Simulation summary

* V-doped polar orthorhombic (Pca2_1) Hf0.5Zr0.5O2 with V on 12.5% of the cation sites and compensating vacancies on 3.12% of the cation sites, stress-free, one quasi-random Zr14Hf13V4O64 cell, single domain, axis 1 the long one and 3 along the polarization as counted from fluorite: r2SCAN (remark: not checked against measurements; the polar phase is strongly distorted) elastic constant C11 172 GPa, elastic constant C22 309 GPa, elastic constant C33 280 GPa, elastic constant C23 106 GPa, elastic constant C13 32 GPa, elastic constant C12 85 GPa
* α-quartz SiO2 (P3221), Te_O, net spin 2 μB at charge +2 and 1 μB at charge +1, in a metastable form at charge +1: r2SCAN (remark: one vibration describes it poorly; from an extrapolated curve; such values missed their lab check) Huang–Rhys factor S for relaxation in charge state +2 from the geometry of charge state +1 38
* β-Si3N4, C_N-C_Si pair, charge -1, Cs symmetry: PBEsol at r2SCAN's lattice (remark: further local modes may be missing) C-C bond distance at the defect site 1.378 Å
* monoclinic HfO2, space group P21/c, clamped to the polar phase's (101) plane at -3% biaxial strain, in its own lowest orientation: LDA (remark: not checked against measurements; the monoclinic phase is strongly distorted) energy difference from the polar Pca2_1 film, E − E_film(Pca2_1) 2.6 meV per formula unit
* amorphous InGaZnO4, O atom (bonded to 1 In and 2 Ga; 3.47 Å from the defect) at interstitial H (charge -1; as H on metal; nearest metals Zn at 1.7 Å, Zn at 1.7 Å, Ga at 2.8 Å, Zn at 3.4 Å and Ga at 3.5 Å): LAK on r2SCAN geometries (remark: such values missed their lab check; a learned potential made the glass; usually not the lowest form at this charge; includes a lasting rearrangement of the glass) NQCC C_Q for ¹⁷O 4.78 MHz
* O interstitial in 4:1:1 (In:Ga:Zn) amorphous In-Ga-Zn oxide, at a site where it rests at charge 0 as a peroxide ion, with O bonded to Ga at 1.89 Å, In at 2.26 Å, and O bonded to Zn at 1.98 Å, In at 2.21 Å, Ga at 2.21 Å, Fermi level at the conduction band minimum, against ½O2: HSE06 (remark: a learned potential made the glass; not checked against measurements, and a related check on crystals missed; a single hole may be bound too weakly; one site in one model; includes a lasting rearrangement of the glass) E_form, charge state -1 0.08 eV
* zinc blende InP (F-43m), Ti_In, charge +1, no free-carrier scattering, 1e20 defects/cm³: HSE06 (partly with r2SCAN force constants) + T-matrix and Boltzmann transport (remark: the same calculation in r2SCAN missed its lab check on dopants that give free carriers; the defect's scattering is probably a little low) mean phonon relaxation rate due to defect scattering at 0.5 THz 0.055 ns⁻¹, mean phonon relaxation rate due to defect scattering at 1 THz 1.2 ns⁻¹, mean phonon relaxation rate due to defect scattering at 1.5 THz 9.5 ns⁻¹, mean phonon relaxation rate due to defect scattering at 2 THz 32 ns⁻¹, mean phonon relaxation rate due to defect scattering at 3 THz 84 ns⁻¹
* wurtzite ZnO with Mg on 16.7% of the cation sites, (0001) film at +2% biaxial strain, one quasi-random Zn40Mg8O48 cell: PBEsol (remark: the same calculation in HSE06 missed its lab check) calculated E_g (counting any defect levels) 1.12 eV